DFT results

PBE0-D3(BJ)//ωB97X-D3(BJ) predicts that gaseous MoCp2(OH)2⁻ (quartet, rearranged, anion of: bis(cyclopentadienyl)dihydroxomolybdenum) (remark: a ground state's spin is unsure) has an electronic energy difference E(doublet) − E(quartet) of 0.08 eV. scalar-relativistic CCSD(T) gives a pair of neutral Ar and Cr atoms in vacuum (lowest electronic state found, relative to the separate atoms) (remark: not checked against measurements; less sure, as one determinant describes the pair poorly) a pair interaction energy at an interatomic distance of 1.5 Å of 11.50 eV. PBE0-D3(BJ)//ωB97X-D3(BJ) gives the reactant complex of the gas-phase protolysis CoCl2 + N2H4 → Co(NH2NH)Cl + HCl (quartet) (remark: not checked against measurements) a relative enthalpy ΔH at 298 K (isolated reactants taken as zero) of -124.6 kJ/mol. ωB97M-V//ωB97X-D3(BJ) gives the gas-phase dissociation SiCl2(thf)⁻ (in loosely held pieces) → SiCl(thf) + Cl⁻ (thf: tetrahydrofuran) (remark: not checked against measurements) a 0 K dissociation energy of 1.57 eV. r2SCAN+rVV10 gives a surface Ni atom (bonded to 6 Al and 4 Ni, and to Cl of the adsorbate; 0.1 Å below the adsorbate-free surface's top heavy atom; one of 2 alike) beside adsorbed atomic Cl on bare NiAl(110) (coverage 1.08 per nm²) a shortest Ni-Al bond distance of 2.39 angstrom, a distance from Ni to its farthest bonded Al neighbor of 2.61 angstrom, a shortest Ni–Ni bond length of 2.79 angstrom, a longest Ni-Ni bond distance of 2.88 angstrom and a Ni–Cl(ads) bond length of 2.46 angstrom. r2SCAN predicts that a Ga atom (neighbours O at 1.88, 1.90, 1.93 and 2.03 Å; H at 1.66 Å; nearest metal Zn at 2.89 Å; 1.66 Å from the defect) at an O vacancy holding two H (charge 0; as two H on metals; the missing O was bonded to 3 In and 1 Ga; nearest metals Ga at 1.8 Å, In at 2.3 Å, In at 2.7 Å, In at 2.7 Å and In at 3.4 Å) in non-crystalline In–Ga–Zn oxide with [In]:[Ga]:[Zn] = 3:1:1 (remark: not checked against measurements; a learned potential made the glass; with the core hole its sign may differ) has an initial-state Ga 1s core-level binding energy shift relative to the Ga average in the defect-free film of 0.06 eV and a Ga 1s binding energy shift in the initial-state approximation, relative to the same atom without the defect of -0.01 eV. PBEsol on rescaled r2SCAN geometries gives a freestanding (100) thin film (t = 0.8 nm) of Al2 Cu1 (I4/mcm, tetragonal) (8 atomic layers, both faces Al-terminated and cut 1.09 Å above the next Al layer) (remark: not checked against measurements) an energy per atom relative to the bulk crystal at 0 K (excess atoms referenced to Al metal) of 0.279 eV atom⁻¹ and an excess energy per unit nominal surface area at 0 K with metallic aluminum as the reference for surplus atoms of 1.24 J m-2. r2SCAN-D4//ωB97X-D3(BJ) predicts that gaseous SiBr2I (name: dibromoiodosilyl radical) has an ionization energy (adiabatic) of 7.56 eV. HSE06 predicts that Pt on Zr's site in monoclinic ZrO2 (P21/c) (in its lowest form at each charge) (remark: the supercell may bias an open shell's anisotropy; not checked against measurements) has a thermodynamic transition level ε(+1/0) relative to the valence band maximum at a hydrostatic volumetric strain of -1.5% of 0.848 eV, a thermodynamic transition level ε(+1/0) relative to the valence band maximum at a hydrostatic volumetric strain of +1.5% of 0.908 eV, an ε(+1/0) − E_VBM at -2% biaxial (001) strain of 1.037 eV, an ε(+1/0) − E_VBM at +2% biaxial (001) strain of 0.812 eV, an ε(+1/0) − E_VBM under [100] uniaxial stress at -1% strain of 0.895 eV and an ε(+1/0) − E_VBM under [100] uniaxial stress at +1% strain of 0.849 eV. PBEsol ΔSCF on r2SCAN+rVV10 geometries gives a C atom (in C8H25HfN4; bonded to 3 H and N; one of 8 alike) of reacted Hf(NMe2)4 (turned into C8H25HfN4 (with H from the slab, on O and Ti)) on TiO2(001) (anatase, hydroxylated, terminal OH at 4.7 nm⁻²) (coverage 0.78 per nm²) (remark: not checked against measurements; the real surface's full reconstruction is left out; other products may be lower) a core-level shift (CLS) of C 1s referenced to the C atom with 3 H and one N as nearest neighbors in an isolated Hf(NMe2)4 molecule of -0.37 eV. PBE0-D3(BJ) on r2SCAN+rVV10 geometries gives the reaction Si-C + H2 → Si-H + H-C of one molecule with one Si-C bond in hydrogenated amorphous silicon carbide (SiC:H) with 42% H (modelled as Si40C44H60) (at one 1.89 Å bond picked as typical, with the attacked Si bonded to 4 C, and the leaving C to 2 H and 2 Si at angles of 105°, 107° and 115° to the bond) (remark: the same calculation in r2SCAN+rVV10 missed its lab check on reaction energies; the glass is a bond-switching model) a ΔEr with respect to the isolated gas molecule and the empty glass host (exothermic if < 0) of 0.42 eV. r2SCAN predicts that Mo (Im-3m, cubic) (under a constant hydrostatic pressure of 8 GPa, in tension along [111], other stresses relaxed, stress and strain counted from the hydrostatic state) has a bond length d of the most stretched Mo–Mo pair at a tensile strain of 27.5% of 3.447 angstrom. r2SCAN + transition-state theory with r2SCAN vibrations predicts that Nb vacancy in NbSi2 (P6222) (remark: this method missed its lab check on diffusion in compounds; a lower path may exist) has a log10 Dd ∥ c (defect diffusivity in cm²/s, T = 300 °C) of -41.6. optB88-vdW//r2SCAN+rVV10 gives the reaction Mo(CO)6 → Mo(CO)5* + CO* at a full inhibitor layer of 3-hexyne (bound by hexyne → C6H9* + ½ H2; 3.4 per nm²) on bare W(110) (1.48 nm² cell) (remark: not checked against measurements; a structure isn't fully relaxed; from a constrained structure, not a true saddle) a transition-state energy relative to the separated reactants of 2.17 eV, an activation energy Ea referenced to the adsorbed state of 2.72 eV and a ΔETS = ETS(with inhibitor) − ETS(without inhibitor), best site on each surface of 6.67 eV. r2SCAN-D4//ωB97X-D3(BJ) predicts that the gas-phase dissociative ionization e⁻ + AlH2(OiPr) → AlH2 + OiPr⁺ (rearranged) + 2 e⁻ (remark: not checked against measurements) has a thermodynamic threshold (T = 0 K) of 10.41 eV. PBEsol gives an anatase TiO2 supercell of 16 formula units with 1 Ti replaced by Be and 1 O vacancy (lowest arrangement found, stress-free, space group P1) (remark: not checked against measurements) a wavenumber of the lowest-lying optic mode at the Brillouin-zone centre (47-atom cell, no LO–TO splitting) of 70 cm⁻¹ and a highest Γ-point optical phonon frequency (47-atom cell, without LO-TO splitting) of 936 cm⁻¹. HSE06 ΔSCF on r2SCAN+rVV10 geometries predicts that an N atom (bonded to N, and to Si of the surface) of intact adsorbed N2O on bare Si(100), with buckled dimers (p(2×2)) (coverage 0.85 per nm²) (remark: not checked against measurements; at best metastable, as a reacted form is lower; less sure, as electrons probably drifted into a level that the hole pulls down) has a ΔEB(N 1s) relative to N-bound N in N2O gas of -6.30 eV. r2SCAN ΔSCF gives an N atom (bonded to 4 Ti at 1.98 to 2.19 Å and 1 La at 2.50 Å; bonded to the added La; in the electrode's outer plane) at La on Ti's site (0.5 Å outside the electrode's outer plane) in a stack of monoclinic HfO2(010) between TiN(001) electrodes with 3.7 more O per nm² (remark: atoms' shifts narrowly missed their lab check; one small model of the interface) a N 1s core-level shift relative to the same atom in the defect-free structure of -0.53 eV. r2SCAN gives the Σ83 (119)[1-10] symmetric tilt grain boundary in fluorite NiSi2 (remark: not checked against measurements) a work of separation (W_sep) of 2.49 J m-2. HISS gives the H-Mg pair (H_{i}–Mg_{Si}) in alpha-quartz SiO2 (P3221, trigonal) (net spin 0 μB at charge +1 and 1 μB at charge 0, in a metastable form at charge +1) (remark: it has rearranged away from the named sites; a lower electronic state was found; one vibration describes it poorly; such barriers missed their lab check, and real ones can be far lower) a Marcus barrier height for electron trapping at the defect with charge +1 of 0.28 eV, a classical hole capture barrier at charge 0 from the configuration coordinate diagram of 1.09 eV and a Marcus barrier height for hole trapping at the defect with charge 0 of 0.33 eV. PBEsol gives a coherently strained Ru monolayer on Ir(111) (remark: the added element's arrangement is assumed) a work function φ of 5.3 eV. scalar-relativistic r2SCAN predicts that a pair of neutral Fe and Cd atoms in vacuum (lowest electronic state found, spin-unrestricted) has a net number of unpaired spins at a separation of 0.3 Å of 0.00, a net number of unpaired spins at a separation of 0.35 Å of 0.00, a net number of unpaired spins at a separation of 0.4 Å of 0.00, a net number of unpaired spins at a separation of 0.45 Å of 0.00, a net number of unpaired spins at a separation of 0.6 Å of 0.00 and a net number of unpaired spins at a separation of 0.7 Å of 0.00. r2SCAN+rVV10//rev-vdW-DF2 predicts that the reaction MoH2Cp2* + H* → MoHCp2* + H2* on Si-terminated hexagonal MoSi2(10-11) (remark: this method puts whole depositions too far uphill; the surface itself rearranges) has a reaction energy with each species adsorbed separately of -0.39 eV. ωB97M-V//ωB97X-D3(BJ) predicts that the gas-phase protolysis Ru(CH3)Cp(CO)2 + N2H4 → Ru(NH2NH)Cp(CO)2 + CH4 (remark: this method missed its lab check on activation energies) has a ΔH‡ (298 K, singlet path, vs. separated reactants) of 180.2 kJ/mol. HISS gives an interstitial O2 molecule in amorphous In-Ga-Zn oxide (In:Ga:Zn = 4:2:3) (at a site beside a void where it rests at charge 0 as a triplet O2 molecule, with O bonded to Zn at 2.35 Å, and O bonded to Zn at 2.41 Å) (remark: a learned potential made the glass; not checked against measurements, and a related check on crystals missed; one site in one model) an effective U parameter (correlation energy) of 0.80 eV. PBE0-D3(BJ) on r2SCAN+rVV10 geometries gives the reaction B-O + HF → B-F + H-O of one molecule with one B-O bond in BPSG (Si28B6P4O75 model, Si:B:P = 14:3:2) (at one 1.36 Å bond picked for a low transition state, with the attacked B bonded to 3 O, and the leaving O to 1 B and 1 Si at an angle of 139° to the bond) (remark: barely checked against measurements; the glass is a bond-switching model; probably about 0.2 eV too low, to judge by coupled cluster on molecules; the attacked bond doesn't fully break) an energy of the activated complex relative to the free gas and the bare glass of 0.67 eV and a barrier to reaction from the molecule's energetically most favourable state beside the bond of 1.00 eV. r2SCAN+rVV10 predicts that polar orthorhombic (Pca2_1) HfO2, W on 12.5% of cation sites, compensating cation vacancies on 6.25% of cation sites (stress-free, one quasi-random Hf26W4O64 cell) has an effective coordination number of tungsten of 5.0, an average bond length of W of 1.891 angstrom, an effective coordination number of hafnium of 6.5, an average bond length of Hf of 2.118 angstrom, an effective coordination number of oxygen of 2.9 and an average bond length of O of 2.073 angstrom. rev-vdW-DF2 predicts that the reaction NH3* → NH2* + H* on N-terminated ε-TaN(10-11) has a length of the breaking N-H bond in the transition state of 1.40 angstrom, a ν_imag of the transition state (magnitude, slab frozen) of 1426 cm⁻¹, a q_Bader(ads) at the TS of -0.06 e and a zero-point energy correction to the forward activation energy of -0.16 eV. r2SCAN predicts that an In atom (bonded to 5 O; to 6 O without the defect; 3.28 Å from the defect) at interstitial H (charge -1; as H on metal; nearest metals Ga at 1.5 Å, In at 2.3 Å, In at 2.9 Å, In at 3.1 Å and In at 3.3 Å) in non-crystalline In–Ga–Zn oxide with [In]:[Ga]:[Zn] = 2:1:1 (remark: not checked against measurements; a learned potential made the glass; usually not the lowest form at this charge; includes a lasting rearrangement of the glass; without the cell's charged background, about 0.2 eV higher per unit of positive charge; with the core hole its sign may differ) has an initial-state In 1s core-level binding energy shift relative to the In average in the defect-free film of 0.45 eV and an In 1s binding energy shift in the initial-state approximation, relative to the same atom without the defect of 0.06 eV. scalar-relativistic MP2 predicts that an isolated pair of neutral K and Ta atoms (lowest electronic state found, relative to the separate atoms) (remark: not checked against measurements; lacks spin-orbit coupling, which matters here; less sure, as one determinant describes the pair poorly) has a pair interaction energy at an interatomic distance of 2 Å of 3.058 eV and a pair interaction energy at an interatomic distance of 2.2 Å of 1.583 eV. LAK on r2SCAN geometries gives a Zn atom (bonded to 5 O; 3.29 Å from the defect) at an O vacancy holding one H (charge +1; as H on metal; the missing O was bonded to 1 Ga and 3 Zn; nearest metals Zn at 1.8 Å, Zn at 1.9 Å, Zn at 2.3 Å, Ga at 2.8 Å and Zn at 3.3 Å) in amorphous In-Ga-Zn oxide (In:Ga:Zn = 1:3:6) (remark: such values missed their lab check; a learned potential made the glass) a zinc-67 quadrupolar coupling C_Q of 14.2 MHz. r2SCAN gives HfO2, tetragonal, S.G. P42/nmc, 12.5% of cation sites occupied by Ce (clamped to the polar phase's (111) plane at +2% biaxial strain, in its own lowest orientation, one quasi-random Hf28Ce4O64 cell) (remark: the same calculation in r2SCAN+rVV10 missed its lab check; the tetragonal cell is distorted, and is tetragonal only on average) an average low-frequency dielectric constant at constant strain of 32.3, a static εzz at fixed strain, z along the film normal and the fourfold axis at about 55° to z of 25.9, a lowest principal static κ at fixed strain of 22.6, an intermediate principal clamped static permittivity ε^S of 30.7 and a largest principal static εr at constant strain of 43.5.